Simulation summary

DFT (PBE) predicts that Ga5AlN6 [Cm, No. 8] has a heat of formation of -0.65 eV atom⁻¹.